DFT results

Crystal  Case  Method  Remark  Result
a-CaMgSi2O6  reaction Si-O + NH3 → Si-NH2 + H-O of one molecule with one Si-O bond, at one 1.6 Å bond picked as typical, with the attacked Si bonded to 4 O, and the leaving O to 1 Si, 1 Mg and 1 Ca at angles of 118° and 144° to the bond, with the molecule beside it, before it reacts  r2SCAN+rVV10  a learned potential made the glass; other bonds change too  r(Si_attacked–O_leaving) 1.60 Å; internuclear distance r between the attacked silicon and the nitrogen of the attacking molecule 3.09 Å; N–H distance (N from the molecule, H the transferred atom) 1.03 Å; distance between the leaving-group oxygen and the transferring hydrogen 2.44 Å
hydrogen-free silicon oxycarbide glass with 9 atomic percent carbon (simulated as Si42C10O64)  reaction Si-O + H2S → Si-SH + H-O of one molecule with one Si-O bond, at one 1.67 Å bond picked as typical, with the attacked Si bonded to 3 O and 1 C, and the leaving O to 2 Si at an angle of 131° to the bond, with the molecule beside it, before it reacts  r2SCAN+rVV10  the glass is a bond-switching model  r(Si_attacked–O_leaving) 1.67 Å; internuclear distance r between the attacked silicon and the sulfur of the attacking molecule 7.96 Å; S–H distance (S from the molecule, H the transferred atom) 1.35 Å; distance between the leaving-group oxygen and the transferring hydrogen 6.42 Å
amorphous SiO2 (OH/Si = 1/6, modeled as Si36O75H6)  reaction Si-OH + HBr → Si-Br + H2O of one molecule with one Si-OH bond, at one 1.61 Å bond picked as typical, with the attacked Si bonded to 4 O, and the leaving O to 1 H and 1 Si at an angle of 125° to the bond, with the molecule beside it, before it reacts  r2SCAN+rVV10  the glass is a bond-switching model  r(Si_attacked–O_leaving) 1.61 Å; internuclear distance r between the attacked silicon and the bromine of the attacking molecule 5.27 Å; Br–H distance (Br from the molecule, H the transferred atom) 1.45 Å; distance between the leaving-group oxygen and the transferring hydrogen 4.41 Å
a-Zn2SiO4  reaction Si-O + CH3OH → Si-OCH3 + H-O of one molecule with one Si-O bond, at one 1.62 Å bond picked as typical, with the attacked Si bonded to 4 O, and the leaving O to 1 Si and 2 Zn at angles of 120° and 141° to the bond, in the product  r2SCAN+rVV10  a learned potential made the glass; other bonds change too  r(Si_attacked–O_leaving) 3.32 Å; internuclear distance r between the attacked silicon and the oxygen of the attacking molecule 1.68 Å; O–H distance (O from the molecule, H the transferred atom) 1.73 Å; distance between the leaving-group oxygen and the transferring hydrogen 0.97 Å
fluorinated silicate glass (SiOF) containing 7 at.% F (Si36F8O68 cell)  reaction Si-O + HBr → Si-Br + H-O of one molecule with one Si-O bond, at one 1.62 Å bond picked as typical, with the attacked Si bonded to 4 O, and the leaving O to 2 Si at an angle of 150° to the bond, with the molecule beside it, before it reacts  r2SCAN+rVV10  the glass is a bond-switching model  r(Si_attacked–O_leaving) 1.62 Å; internuclear distance r between the attacked silicon and the bromine of the attacking molecule 3.78 Å; Br–H distance (Br from the molecule, H the transferred atom) 1.43 Å; distance between the leaving-group oxygen and the transferring hydrogen 4.17 Å
x = 1.75 composition of a-SiOₓ modeled by Si40O70  reaction Si-O + HCl → Si-Cl + H-O of one molecule with one Si-O bond, at one 1.64 Å bond picked for a low product, with the attacked Si bonded to 3 O and 1 Si, and the leaving O to 2 Si at an angle of 139° to the bond, in the product  r2SCAN+rVV10  the glass is a bond-switching model  r(Si_attacked–O_leaving) 3.52 Å; internuclear distance r between the attacked silicon and the chlorine of the attacking molecule 2.05 Å; Cl–H distance (Cl from the molecule, H the transferred atom) 2.61 Å; distance between the leaving-group oxygen and the transferring hydrogen 0.96 Å
a-Hf2Si2O5N2  reaction Si-O + HCl → Si-Cl + H-O of one molecule with one Si-O bond, at one 1.62 Å bond picked as typical, with the attacked Si bonded to 4 O, and the leaving O to 1 Si and 2 Hf at angles of 125° and 126° to the bond, in the product  r2SCAN+rVV10  a learned potential made the glass; other bonds change too; the molecule falls apart with no barrier; the attacked bond doesn't fully break  r(Si_attacked–O_leaving) 1.67 Å; internuclear distance r between the attacked silicon and the chlorine of the attacking molecule 2.38 Å; Cl–H distance (Cl from the molecule, H the transferred atom) 2.97 Å; distance between the leaving-group oxygen and the transferring hydrogen 0.99 Å
porous organosilicate glass (SiCOH) with two methyl groups to three Si (modelled as Si27C18O45H54)  reaction Si-O + CH3OH → Si-OCH3 + H-O of one molecule with one Si-O bond, at one 1.62 Å bond picked as typical, with the attacked Si bonded to 3 O and 1 C, and the leaving O to 2 Si at an angle of 150° to the bond, in the product  r2SCAN+rVV10  the glass is a bond-switching model  r(Si_attacked–O_leaving) 3.31 Å; internuclear distance r between the attacked silicon and the oxygen of the attacking molecule 1.65 Å; O–H distance (O from the molecule, H the transferred atom) 1.60 Å; distance between the leaving-group oxygen and the transferring hydrogen 0.98 Å
a-Si4O5N2  reaction Si-O + HBr → Si-Br + H-O of one molecule with one Si-O bond, at one 1.64 Å bond picked for a low transition state and for a low product, with the attacked Si bonded to 3 O and 1 N, and the leaving O to 2 Si at an angle of 94° to the bond, with the molecule beside it, before it reacts  r2SCAN+rVV10  a learned potential made the glass  r(Si_attacked–O_leaving) 1.64 Å; internuclear distance r between the attacked silicon and the bromine of the attacking molecule 3.99 Å; Br–H distance (Br from the molecule, H the transferred atom) 1.44 Å; distance between the leaving-group oxygen and the transferring hydrogen 3.92 Å
densified a-SiO2  reaction Si-O + NH3 → Si-NH2 + H-O of one molecule with one Si-O bond, at one 1.64 Å bond picked for a low transition state, with the attacked Si bonded to 4 O, and the leaving O to 2 Si at an angle of 122° to the bond, in the product  r2SCAN+rVV10  the glass is a bond-switching model  r(Si_attacked–O_leaving) 3.33 Å; internuclear distance r between the attacked silicon and the nitrogen of the attacking molecule 1.72 Å; N–H distance (N from the molecule, H the transferred atom) 1.60 Å; distance between the leaving-group oxygen and the transferring hydrogen 1.00 Å
a-TiSi2O6  reaction Si-O + NH3 → Si-NH2 + H-O of one molecule with one Si-O bond, at one 1.66 Å bond picked for a low transition state, with the attacked Si bonded to 4 O, and the leaving O to 1 Si and 1 Ti at an angle of 142° to the bond, at the transition state  r2SCAN+rVV10  a learned potential made the glass; other bonds change too; the highest of 2 saddles  r(Si_attacked–O_leaving) 2.15 Å; internuclear distance r between the attacked silicon and the nitrogen of the attacking molecule 1.85 Å; N–H distance (N from the molecule, H the transferred atom) 1.03 Å; distance between the leaving-group oxygen and the transferring hydrogen 1.99 Å
phosphosilicate glass with one P to eight Si (modelled as Si32P4O74)  reaction Si-O + H2S → Si-SH + H-O of one molecule with one Si-O bond, at one 1.63 Å bond picked for a low product, with the attacked Si bonded to 4 O, and the leaving O to 2 Si at an angle of 137° to the bond, in the product  r2SCAN+rVV10  the glass is a bond-switching model  r(Si_attacked–O_leaving) 3.31 Å; internuclear distance r between the attacked silicon and the sulfur of the attacking molecule 2.11 Å; S–H distance (S from the molecule, H the transferred atom) 5.08 Å; distance between the leaving-group oxygen and the transferring hydrogen 0.97 Å